Calculated properties

bare W(110) versus amorphous SiO2 with 4.1 OH per nm², initial uptake of HfI4 after the inhibitor 3-hexyne (100 Pa; a layer with a one-molecule gap in each cell wherever it stays), precursor at 10 Pa
functional: transition-state theory on r2SCAN+rVV10 (no better than guessing on published processes)
remark: this method missed its lab check on sticking probabilities; first steps on ideal surfaces, not a film's selectivity; one patch of a glass that a learned potential made; the reference surface relaxed to a lower form; the slab has a lower form; this approach missed its lab check on selectivity; uptake on W(110) may be too high
log10 of the uptake selectivity for W(110) over SiO$_{2}$ (ratio of rates) at 150 °C: 0.0
log10 of the uptake selectivity for W(110) over SiO$_{2}$ (ratio of rates) at 250 °C: 0.0
log10 of the uptake selectivity for W(110) over SiO$_{2}$ (ratio of rates) at 350 °C: 0.0